Calculated properties

Ni2Rh6Pd in C2/m
functional: r²SCAN
DOS at the Fermi level: 1.48 per eV per atom

La3Fe in P-1
functional: r²SCAN
DOS at the Fermi level: 0.81 per eV per atom

CaRh2Al in P4/mmm
functional: r²SCAN
DOS at the Fermi level: 0.37 per eV per atom

ZnRu3Ti4 in Pmmm, No. 47
functional: r²SCAN
DOS at the Fermi level: 0.31 per eV per atom